DFT results

gas-phase dissociative electron capture by [NiCl<sub>2</sub>(thf)] producing a free Cl atom and [NiCl(thf)]⁻ in the form of a weakly bound ion–molecule complex, thf: tetrahydrofuran | r²SCAN-D4//ωB97X-D3(BJ) (remark: not checked against measurements; a ground state's spin is unsure) | 0 K thermochemical threshold energy: 3.30 eV